Task: estimate the SevenNet-l3i5 (machine-learned potential) result for Ti6AgIn [Pm-3, no. 200].
Answer: shear modulus (Hill average) 18.90 GPa, Young's modulus (Hill average) 53.59 GPa, elastic constant C11 162.7 GPa, elastic constant C12 81.13 GPa, elastic constant C44 10.64 GPa and highest zone-centre vibration of the computed cell 222.7 cm⁻¹

Task: estimate the HISS+SOC result for ordered GaP0.8Sb0.2 [R3m, no. 160] (pressure: 6 GPa).
Answer: calculated band gap 0.49 eV

Q: What does TASK give for SrPbSeO6 [P312, no. 149]?
A: The mean electron effective mass is 0.57 electron masses.

Task: estimate the rev-vdW-DF2 result for AsSCl [P3m1, no. 156] (lattice fixed to that of SbSCl).
Answer: mean distance to the nearest neighbour 2.639 Å and mean distance from the As site to its 6 nearest neighbours 2.671 Å

Q: What does HSE06 give for ScTiPd4Al2 [P4/mmm, no. 123]?
A: The lowest optical phonon at the zone centre (negative if imaginary) is 80.10 cm⁻¹.

Q: What does r²SCAN give for antiperovskite La3AlC?
A: The volume is 28.4 Å³ per atom.

Q: What does PBEsol give for ReSn4 [I4/mmm, no. 139]?
A: The density is 8.940 g/cm³, the mean distance to the nearest neighbour is 2.747 Å, the lattice constant a is 4.488 Å, the lattice constant c is 12.19 Å and the mean distance from the Re site to its 8 nearest neighbours is 2.747 Å.

Q: What does LDA give for CdMn2TiO6 [R3] (on the lattice of CdMn2SnO6)?
A: The largest spin moment on one atom is 4.635 μB.